Computed values

Sc$_{2}$Ge$_{2}$Te$_{5}$ (P-3m1, no. 164) (ε$_{biax}$ = +1% in the (0001) plane) was studied in rev-vdW-DF2, where its ε$_{zz}$ (z normal to the (0001) plane) equals -0.713 %. Zr2Ti3N5 (R-3m) (+1.5% biaxial strain in the (0001) plane) was studied in DFT (PBEsol), where its ε$_{zz}$ (z normal to the (0001) plane) equals -1.193 %. ordered In$_{0.4}$Al$_{0.6}$P$_{0.6}$As$_{0.4}$ (R3m, no. 160) (ε$_{biax}$ = +0.8% in the (0001) plane) was studied in DFT (PBEsol), where its ε$_{zz}$ (z normal to the (0001) plane) equals -0.453 %. Within DFT (PBE), BiMn$_{2}$ScO$_{6}$ (R3, no. 146) (ε$_{biax}$ = -0.8% in the (0001) plane) is found to have an ε$_{zz}$ (z normal to the (0001) plane) of 0.944 %. Within PBE+D3(BJ), 1T-HfS$_{2}$ (P-3m1, no. 164) (ε$_{biax}$ = -1% in the (0001) plane) is found to have an ε$_{zz}$ (z normal to the (0001) plane) of 0.357 %. ordered Ga$_{0.5}$Al$_{0.5}$N (P3m1, no. 156) (ε$_{biax}$ = -3% in the (0001) plane) was studied in DFT (PBE), where its ε$_{zz}$ (z normal to the (0001) plane) equals 1.440 %. CdHg4S5 (R3m) (-1.6% biaxial strain in the (0001) plane) was studied in DFT (PBEsol), where its ε$_{zz}$ (z normal to the (0001) plane) equals 1.538 %. Within DFT (r2SCAN), BaMnO3 (R3m) (+3% biaxial strain in the (0001) plane) is found to have an ε$_{zz}$ (z normal to the (0001) plane) of -1.055 %. MgCdZnTe3 (P3m1) (+1% biaxial strain in the (0001) plane) was studied in DFT (PBE), where its ε$_{zz}$ (z normal to the (0001) plane) equals -0.691 %. Within DFT (r2SCAN), α-quartz SiO$_{2}$ (P3$_{2}$21, no. 154) (ε$_{biax}$ = +1% in the (0001) plane) is found to have an ε$_{zz}$ (z normal to the (0001) plane) of -0.234 %. Within DFT (PBEsol), ordered Hg$_{0.125}$Cd$_{0.875}$S$_{0.75}$Te$_{0.25}$ (P3m1, no. 156) (ε$_{biax}$ = +1% in the (0001) plane) is found to have an ε$_{zz}$ (z normal to the (0001) plane) of -0.871 %. Mg2AsCl (P3m1) (-1.2% biaxial strain in the (0001) plane) was studied in DFT (PBEsol), where its ε$_{zz}$ (z normal to the (0001) plane) equals 0.639 %.